First-principles data

* Ru2As3Bi (Pm): RPA@r2SCAN formation energy -0.27 eV per atom